orthorhombic RuP4 (ruthenium tetraphosphide) in C2221, no. 20 / r2SCAN / formation energy -0.49 eV per atom